Calculated properties

At the r2SCAN meta-GGA level, Th7Ir3 (P63mc) shows a plasma energy ħω_p (r2SCAN) of 1.99 eV, a 300 K resistivity of 8-nm-wide square nanowires calculated with the r²SCAN functional of 280.0 μΩ·cm, an electrical resistivity due to phonon scattering at 77 K, calculated with Ziman's formula and the r2SCAN functional of 59.85 μΩ·cm, a r2SCAN Drude scattering time τ at 300 K of 4.7 fs, a temperature coefficient of the phonon-limited resistivity at 300 K in r2SCAN of 0.339 % per K and a maximum-to-minimum directional resistivity ratio of 1.15.
According to r2SCAN meta-GGA, TiCu3Al2 (P63/mmc) has a plasma energy ħω_p (r2SCAN) of 3.52 eV, a 300 K resistivity of 8-nm-wide square nanowires calculated with the r²SCAN functional of 45.9 μΩ·cm, an electrical resistivity due to phonon scattering at 77 K, calculated with Ziman's formula and the r2SCAN functional of 4.39 μΩ·cm, an electron momentum relaxation time at 300 K (Drude model) of 12.6 fs, a temperature coefficient of the phonon-limited resistivity at 300 K in r2SCAN of 0.374 % per K and a resistivity ratio of the least conductive to the most conductive direction at the r2SCAN level of 1.28.
At the r2SCAN meta-GGA level, ε-Ti2N (P42/mnm) shows a plasma energy ħω_p (r2SCAN) of 3.95 eV, a 300 K resistivity of 8-nm-wide square nanowires calculated with the r²SCAN functional of 18.5 μΩ·cm, an electrical resistivity due to phonon scattering at 77 K, calculated with Ziman's formula and the r2SCAN functional of 1.46 μΩ·cm, a r2SCAN Drude scattering time τ at 300 K of 13.7 fs, a temperature coefficient of the phonon-limited resistivity at 300 K in r2SCAN of 0.451 % per K and a maximum-to-minimum directional resistivity ratio of 2.91.
According to r2SCAN meta-GGA, Li2CuGa (F-43m) has a plasma energy ħω_p (r2SCAN) of 7.98 eV, a 300 K resistivity of 8-nm-wide square nanowires calculated with the r²SCAN functional of 17.2 μΩ·cm, an electrical resistivity due to phonon scattering at 77 K, calculated with Ziman's formula and the r2SCAN functional of 1.02 μΩ·cm, a r2SCAN Drude scattering time τ at 300 K of 10.9 fs, a temperature coefficient of the phonon-limited resistivity at 300 K in r2SCAN of 0.380 % per K and a resistivity ratio of the least conductive to the most conductive direction at the r2SCAN level of 1.00.
According to r2SCAN meta-GGA, Ca2Ni3Si5 (Ibam) has a plasma energy ħω_p (r2SCAN) of 3.76 eV, a 300 K resistivity of 8-nm-wide square nanowires calculated with the r²SCAN functional of 44.8 μΩ·cm, an electrical resistivity due to phonon scattering at 77 K, calculated with Ziman's formula and the r2SCAN functional of 4.11 μΩ·cm, an electron momentum relaxation time at 300 K (Drude model) of 10.9 fs, a temperature coefficient of the phonon-limited resistivity at 300 K in r2SCAN of 0.386 % per K and a resistivity ratio of the least conductive to the most conductive direction at the r2SCAN level of 1.58.
At the r2SCAN meta-GGA level, Sc6N5 (C2/m) shows a plasma energy ħω_p (r2SCAN) of 3.03 eV, a 300 K resistivity of 8-nm-wide square nanowires calculated with the r²SCAN functional of 44.3 μΩ·cm, an electrical resistivity due to phonon scattering at 77 K, calculated with Ziman's formula and the r2SCAN functional of 0.55 μΩ·cm, a r2SCAN Drude scattering time τ at 300 K of 27.8 fs, a temperature coefficient of the phonon-limited resistivity at 300 K of 0.520 % per K and a resistivity ratio of the least conductive to the most conductive direction at the r2SCAN level of 1.30.
At the r2SCAN meta-GGA level, TbAl2 (Fd-3m) shows a plasma energy ħω_p (r2SCAN) of 3.57 eV, a 300 K resistivity of 8-nm-wide square nanowires calculated with the r²SCAN functional of 70.3 μΩ·cm, an electrical resistivity due to phonon scattering at 77 K, calculated with Ziman's formula and the r2SCAN functional of 6.07 μΩ·cm, a r2SCAN Drude scattering time τ at 300 K of 8.6 fs, a temperature coefficient of the phonon-limited resistivity at 300 K in r2SCAN of 0.376 % per K and a resistivity ratio of the least conductive to the most conductive direction at the r2SCAN level of 1.00.
According to r2SCAN meta-GGA, La2SbO (P4/nmm) has a plasma energy ħω_p (r2SCAN) of 3.24 eV, a 300 K resistivity of 8-nm-wide square nanowires calculated with the r²SCAN functional of 43.8 μΩ·cm, an electrical resistivity due to phonon scattering at 77 K, calculated with Ziman's formula and the r2SCAN functional of 8.16 μΩ·cm, a r2SCAN Drude scattering time τ at 300 K of 10.1 fs, a temperature coefficient of the phonon-limited resistivity at 300 K in r2SCAN of 0.363 % per K and a resistivity ratio of the least conductive to the most conductive direction at the r2SCAN level of 7.97.
At the r2SCAN meta-GGA level, Ca2PtAg (P21/m) shows a plasma energy ħω_p (r2SCAN) of 3.98 eV, a 300 K resistivity of 8-nm-wide square nanowires calculated with the r²SCAN functional of 23.4 μΩ·cm, an electrical resistivity due to phonon scattering at 77 K, calculated with Ziman's formula and the r2SCAN functional of 2.16 μΩ·cm, a r2SCAN Drude scattering time τ at 300 K of 28.2 fs, a temperature coefficient of the phonon-limited resistivity at 300 K of 0.348 % per K and a resistivity ratio of the least conductive to the most conductive direction at the r2SCAN level of 1.98.
At the r2SCAN meta-GGA level, NiRh2Zn3 (P-3m1) shows a plasma energy ħω_p (r2SCAN) of 5.60 eV, a 300 K resistivity of 8-nm-wide square nanowires calculated with the r²SCAN functional of 16.2 μΩ·cm, an electrical resistivity due to phonon scattering at 77 K, calculated with Ziman's formula and the r2SCAN functional of 0.88 μΩ·cm, a r2SCAN Drude scattering time τ at 300 K of 30.1 fs, a temperature coefficient of the phonon-limited resistivity at 300 K in r2SCAN of 0.357 % per K and a maximum-to-minimum directional resistivity ratio of 1.25.
At the the bands' velocities (r2SCAN, with PBEsol's spin-orbit correction) level, Ti3TaC (C2/m) shows a plasma energy ħω_p (r2SCAN) of 2.27 eV.
According to r2SCAN meta-GGA, Sc4GaS3 (I4/mmm) has a plasma energy ħω_p (r2SCAN) of 3.39 eV, a 300 K resistivity of 8-nm-wide square nanowires calculated with the r²SCAN functional of 50.4 μΩ·cm, an electrical resistivity due to phonon scattering at 77 K, calculated with Ziman's formula and the r2SCAN functional of 2.33 μΩ·cm, a r2SCAN Drude scattering time τ at 300 K of 18.1 fs, a temperature coefficient of the phonon-limited resistivity at 300 K of 0.391 % per K and a resistivity ratio of the least conductive to the most conductive direction at the r2SCAN level of 1.03.